Task: estimate the optB88-vdW result for Mn substituting for Fe (site 2 of 2) in 6H-BaFeO3 (space group P63/mmc) (1 in 6).
Answer: density of states within about 0.4 eV of the Fermi level 0.310 states/eV per atom, spin polarisation near the Fermi level -8.57 %, net spin moment of the cell 21.11 μB and largest spin moment on one atom 3.676 μB

Task: estimate the DFT-r2SCAN result for a neutral C monovacancy (VC) (site 3 of 4) in Ta$_7$NbC$_8$ (space group P2/m, #10) (32-atom cell).
Answer: density of states within about 0.4 eV of the Fermi level 0.318 states/eV per atom

Task: estimate the r2SCAN+D3(BJ) result for a neutral Se monovacancy (VSe) in Sr$_2$Cu$_3$Se$_2$O$_2$ (space group I4/mmm, #139) (36-atom cell) (remark: doubtful: a missing or small moment may come from starting with too little spin, or none).
Answer: density of states within about 0.4 eV of the Fermi level 0.295 states/eV per atom

Q: What does HISS give for Ag2AlTe3 (space group Cc)?
A: The density of states within about 0.4 eV of the Fermi level is 0.398 states/eV per atom.